* Nb3WPt8 (Immm): vdW-DF (remark: doubtful: it includes the strain energy of another functional's geometry) ΔH$_f$ -0.54 eV atom⁻¹